{"formula": "atomic Si adsorbed on Ru(0001)", "xc": "rev-vdW-DF2", "shortest bond from adsorbate Si to surface Ru [Å]": 2.36}